{"formula": "BaTiO3 (barium titanate)", "sg": "P4mm", "case": "tetragonal perovskite structure, in tension along [001], other stresses relaxed", "xc": "r2SCAN", "remark": "in r2SCAN the structure is unstable, or nearly so, even before it's strained; the structure may change to another form before the highest stress", "interatomic distance of the most elongated Ba-O neighbor pair at 42.5% strain in tension [Å]": 2.979, "interatomic distance of the most elongated Ba-O neighbor pair at 45% strain in tension [Å]": 3.014, "interatomic distance of the most elongated Ba-O neighbor pair at 47.5% strain in tension [Å]": 3.055, "interatomic distance of the most elongated Ba-O neighbor pair at 50% strain in tension [Å]": 3.105, "interatomic distance of the most elongated Ba-O neighbor pair at 52.5% strain in tension [Å]": 3.188, "interatomic distance of the most elongated Ba-O neighbor pair at 53.6% strain in tension [Å]": 3.222}